{"compound": "epsilon-Ni3N", "system": "point defect S_N, x_S = 16.7%", "method": "BEEF-vdW", "mean density of states in a window of roughly ±0.4 eV centred on EF [states/eV per atom]": 0.666}
{"compound": "Ti6ZnGa", "space_group": "Pm-3, no. 200", "system": "point defect Al_Ga, 1 out of 4", "method": "r2SCAN meta-GGA", "substitution energy [eV]": 0.46}
{"compound": "TaNb2VN4", "space_group": "P3m1, no. 156", "method": "GGA-PBEsol", "bulk modulus B0 [GPa]": 343}
{"compound": "HfTa2WC4", "space_group": "P2/m, no. 10", "method": "GGA-PBEsol", "mean density of states in a window of roughly ±0.4 eV centred on EF [states/eV per atom]": 0.315}
{"compound": "HCuOF", "space_group": "P21/c, no. 14", "system": "neutral point defect V_F, pure-element reservoirs, 32-atom supercell", "method": "SevenNet-l3i5 (machine-learned potential)", "formation energy E_f [eV]": 2.75}
{"compound": "SnIr2O6", "space_group": "C2/m", "method": "r²SCAN+D3(BJ)", "mean density of states in a window of roughly ±0.4 eV centred on EF [states/eV per atom]": 0.551}
{"compound": "rock-salt TiC", "space_group": "Fm-3m", "system": "Ag substituting for Ti, 1 in 16", "method": "HSE06 hybrid DFT", "mean density of states in a window of roughly ±0.4 eV centred on EF [states/eV per atom]": 0.136}
{"compound": "HfAuAg", "space_group": "I4mm", "system": "neutral C interstitial, 27-atom cell, from the pure elements", "method": "HSE06 hybrid DFT", "remark": "doubtful: it includes the strain energy of another functional's geometry", "formation energy E_f [eV]": 2.25}